First-principles data

formula & space group & system & functional & result \\
\hline
MgPt5As & P4/mmm & silicon-on-arsenic substitution, 1 in 4 & DFT (PBEsol) & electronic DOS in a window of about ±0.4 eV centered on the Fermi energy 0.489 states/eV per atom \\
Pd20Te7 & R-3 & S substituting for Te (12-fold site), 1 in 14 & DFT (PBEsol) & electronic DOS in a window of about ±0.4 eV centered on the Fermi energy 0.454 states/eV per atom \\
Hf3Ti2N5 & I4/mmm & lead-on-hafnium substitution (site 2 of 2), 1 in 15 & DFT (r2SCAN) & electronic DOS in a window of about ±0.4 eV centered on the Fermi energy 0.383 states/eV per atom \\
Ru2CoCu2Al5 & P4mm & - & DFT (r2SCAN) & electronic DOS in a window of about ±0.4 eV centered on the Fermi energy 0.384 states/eV per atom; spin polarization near the Fermi level 0.48 %; largest atomic spin magnetic moment 0.673 μ_B \\
Sc3PdO & Cmcm & nitrogen-on-oxygen substitution, 1 in 6 & DFT (r2SCAN) & electronic DOS in a window of about ±0.4 eV centered on the Fermi energy 0.747 states/eV per atom \\
Fe7GaN2 & Fm-3m & neutral missing iron atom (12-fold site), 40-atom cell & DFT (r2SCAN) & electronic DOS in a window of about ±0.4 eV centered on the Fermi energy 0.671 states/eV per atom; spin polarization near the Fermi level -66.06 %; largest atomic spin magnetic moment 3.131 μ_B \\
SrPd2Zn & C2/m & - & rev-vdW-DF2 & electronic DOS in a window of about ±0.4 eV centered on the Fermi energy 0.343 states/eV per atom \\
Ba2ScTiO6 & Fm-3m & - & hybrid DFT (HSE06) & electronic DOS in a window of about ±0.4 eV centered on the Fermi energy 0.304 states/eV per atom; spin polarization near the Fermi level -94.54 %; shear modulus (VRH average) 70.63 GPa; modulus of elasticity (Hill average) 183.5 GPa; C11 230.8 GPa; C12 113.1 GPa \\
Ni5Ga2Si & I4/mmm & neutral Si-on-Ni antisite (next to 8 Ni and 4 Si), 32-atom cell & hybrid DFT (HSE06) & electronic DOS in a window of about ±0.4 eV centered on the Fermi energy 0.367 states/eV per atom \\
Mg4Zn4S3O2SeTe2 & Pmm2 & - & DFT (PBEsol) & electronic DOS in a window of about ±0.4 eV centered on the Fermi energy 0.086 states/eV per atom \\
CrMoFe & Cmmm & - & vdW-DF & electronic DOS in a window of about ±0.4 eV centered on the Fermi energy 0.832 states/eV per atom; spin polarization near the Fermi level 4.06 %; largest atomic spin magnetic moment 2.277 μ_B \\
Pt2AuAg3 & P-3m1 & cadmium-on-silver substitution, 1 in 18 & hybrid DFT (HSE06) & electronic DOS in a window of about ±0.4 eV centered on the Fermi energy 0.317 states/eV per atom \\